Calculated properties

LAK on r²SCAN geometries predicts that an In atom (bonded to 5 O; to 4 O without the defect; 3.04 Å from the defect) at an O vacancy holding one H (charge +1; as H on metal; the missing O was bonded to 2 In and 1 Ga; nearest metals Ga at 1.8 Å, In at 2.2 Å, In at 3.0 Å, Ga at 3.7 Å and Ga at 3.7 Å) in amorphous InGaZnO4 (remark: such values missed their lab check, which had only other elements; a learned potential made the glass) has a ¹¹⁵In nuclear quadrupole coupling constant (C_Q) of 259 MHz.
LAK on r²SCAN geometries gives an In atom (bonded to 5 O; 3.97 Å from the defect) at an O vacancy holding one H (charge +1; as H on metal; the missing O was bonded to 3 In; nearest metals In at 2.1 Å, In at 2.3 Å, In at 3.1 Å, In at 3.7 Å and In at 3.9 Å) in In2O3 in the amorphous state (remark: such values missed their lab check, which had only other elements; a learned potential made the glass; includes a lasting rearrangement of the glass) a ¹¹⁵In nuclear quadrupole coupling constant (C_Q) of 281 MHz.
LAK on r²SCAN geometries predicts that an In atom (bonded to 6 O at 2.05 to 2.45 Å) in amorphous In-Ga-Zn-O (In:Ga:Zn = 2:1:1) (non-defective cell, melt-quench realization 6) (remark: such values missed their lab check, which had only other elements; a learned potential made the glass) has a ¹¹⁵In nuclear quadrupole coupling constant (C_Q) of -254 MHz.
LAK on r²SCAN geometries predicts that an In atom (neighbours O at 2.14, 2.16, 2.16, 2.27 and 2.34 Å; H at 1.99 Å; nearest metal Ga at 3.12 Å; 1.99 Å from the defect) at an O vacancy holding one H (charge +1; as H on metal; the missing O was bonded to 3 In; nearest metals In at 2.1 Å, In at 2.2 Å, In at 2.4 Å, In at 3.1 Å and In at 3.2 Å) in amorphous In-Ga-Zn-O (In:Ga:Zn = 4:2:3) (remark: such values missed their lab check, which had only other elements; a learned potential made the glass) has a ¹¹⁵In nuclear quadrupole coupling constant (C_Q) of 166 MHz and a η (EFG) of 0.81.
r²SCAN gives an In atom (bonded to 5 O; 3.24 Å from the defect) at an O vacancy (charge +2; the missing O was bonded to 3 In and 1 Zn; nearest metals In at 2.4 Å, In at 2.4 Å, In at 2.4 Å, Zn at 2.9 Å and In at 3.2 Å) in amorphous In-Ga-Zn-O (In:Ga:Zn = 3:1:2) (remark: such values missed their lab check, which had only other elements; a learned potential made the glass) a ¹¹⁵In nuclear quadrupole coupling constant (C_Q) of -167 MHz and a η (EFG) of 0.59.
r²SCAN gives an In atom (bonded to 5 O; 3.69 Å from the defect) at an O vacancy (charge 0; the missing O was bonded to 3 In; nearest metals In at 1.7 Å, In at 2.0 Å, In at 2.1 Å, In at 3.7 Å and In at 3.7 Å) in amorphous In-Ga mixed oxide with a molar In-to-Ga ratio of 3:1 (remark: such values missed their lab check, which had only other elements; a learned potential made the glass; the structure isn't a minimum in HSE06; it may ionize in a larger cell) a ¹¹⁵In nuclear quadrupole coupling constant (C_Q) of -257 MHz and a η (EFG) of 0.13.